Calculated properties

1. ordered Mg0.5Zn0.5Se in Aem2: PET-MAD-S 1.6 (machine-learned potential) aggregate shear-wave velocity VS 2.328 km/s, θD from elastic constants 267.1 K
2. Cd3SSeTe in Imm2: BLYP+D3(BJ) aggregate shear-wave velocity VS 1.429 km/s, θD from elastic constants 155.9 K